DFT results

Mo7Nb (Im-3m) by DFT (PBEsol) => bulk modulus B 268 GPa
TiMg6O8 (Fm-3m) by rigid-ion Morse (force field) => mean atomic volume 10 Å³/atom
Zn2PbSeTe2 (Cm) by MS2 (remark: doubtful: it includes the strain energy of another functional's geometry) => enthalpy of formation -0.3 eV/atom
Zn3Cd3Se5Te (P3m1) by GW (G0W0@HSE06) => theoretical band-gap energy 1.8 eV
AlB3Sb2As2 (Cm) by r²SCAN0 (remark: doubtful) => theoretical direct gap Eg,dir 1.310 eV
MnCo2CuN (P4/mmm) by DFT-LDA => near-Fermi-level density of states (DOS, window half-width ≈ 0.2 eV) 1.035 states/eV per atom, spin polarization around the Fermi energy -13.92 %, largest atomic spin magnetic moment 2.625 μB
Bi6La3SbAs2 (C2/m), +1% (010) biaxial strain, out-of-plane dimension fixed by HSE06 hybrid DFT => theoretical band-gap energy 0.0 eV
B2Al2PSb2As (C2) by DFT (PBEsol) => minimum optical phonon frequency ω_min at the Γ point (imaginary modes negative) 88.36 cm⁻¹
Sn3TiS4Se4 (P3m1) by r²SCAN+D3(BJ) => enthalpy of formation -0.7 eV/atom
K2RbCsS2 (P4mm) by PET-MAD-S 1.6 (machine-learned potential) => elastic constant C44 5.15 GPa, Poisson's ratio (Voigt–Reuss–Hill average) 0.319, polycrystalline longitudinal sound velocity 3.079 km/s, transverse acoustic velocity vT in polycrystalline form 1.587 km/s, θD from the mean sound velocity 162.1 K
ZnAg2 (I4/mmm), under biaxial strain of -1.2% in the (100) plane by HSE12s => theoretical band-gap energy 0.0 eV
rhombohedral BTO by DD-PBE0 => theoretical direct gap Eg,dir 4.112 eV; vs experiment: BaTiO3 (tetragonal, P4mm): smallest direct gap = 3.05 eV (single crystal, 298 K, from k^2 extrapolation, optical absorption edge)
Ru2LaAlGe2 (P4mm) by DFT (PBEsol) => enthalpy of formation -0.5 eV/atom
ordered Mg0.75Zn0.25Te (P-43m), under biaxial strain of +4.5% in the (111) plane by DFT (PBEsol) (remark: without LO-TO splitting) => highest Γ-point phonon frequency 257 cm⁻¹
AuAg3CsRbSb2 (Cm) by DFT (PBEsol) (remark: doubtful) => one-third of the trace of the high-frequency dielectric tensor 12.38, static refractive index n(0) averaged over directions 3.518
white tin (tin), under biaxial strain of -2% in the (110) plane by PET-OMAD-S (machine-learned potential) => minimum optical phonon frequency ω_min at the Γ point (imaginary modes negative) 39.81 cm⁻¹
tungstenite (tungsten disulphide) (P6_3/mmc), +3% [11-20] uniaxial strain by r²SCAN+D3(BJ) => strain energy 11.12 meV atom⁻¹, stress along the uniaxial loading direction (positive for tension) 6.487 GPa
Al2Cd2Se5 (P-3m1) by r²SCAN+D3(BJ) => mean atomic volume 24 Å³/atom
Mg2CdZnO4 (P-4m2), at 8 GPa by GW (G0W0@r²SCAN) => theoretical direct gap Eg,dir 3.440 eV
Cu3VY2 (R-3m), using the Y2VIr3 cell parameters by HSE12s => near-Fermi-level density of states (DOS, window half-width ≈ 0.2 eV) 0.463 states/eV per atom, spin polarization around the Fermi energy -29.45 %, largest atomic spin magnetic moment 2.831 μB
MgCaK2As2 (P-4m2) by r²SCAN+rVV10 (remark: doubtful) => hole effective mass (harmonic mean over directions) 1.881 m_e
In5N2PAs2 (Cm) by DFT (PBEsol) => mean atomic volume 22 Å³/atom
TaS (Cm) by HSE12s => near-Fermi-level density of states (DOS, window half-width ≈ 0.2 eV) 0.127 states/eV per atom
CoPtO2 (R-3m), under biaxial strain of +2.4% in the (0001) plane by r2SCAN meta-GGA => minimum optical phonon frequency ω_min at the Γ point (imaginary modes negative) 162.3 cm⁻¹
K6H4IBr (C2/m) by DFT (PBEsol) => theoretical direct gap Eg,dir 3.548 eV
Al5GaSb6 (C222) by PET-OMAD-S (machine-learned potential) => bulk modulus B 47 GPa
LaBa3O4 (C2/m) by WC => near-Fermi-level density of states (DOS, window half-width ≈ 0.2 eV) 0.207 states/eV per atom
Y6SbAs3Se2 (C2) by HSE12s => mean atomic volume 25 Å³/atom
SnScMg2 (P4/mmm) by r2SCAN meta-GGA => mean atomic volume 22 Å³/atom
PtRb2C2 (P-3m1) by rSCAN => enthalpy of formation -0.2 eV/atom
PbF3 (Fm-3m) by PET-MAD-S 1.6 (machine-learned potential) => enthalpy of formation -2.3 eV/atom
beta-Ti3Au (Pm-3n) by DFT (PBEsol) => near-Fermi-level density of states (DOS, window half-width ≈ 0.2 eV) 0.951 states/eV per atom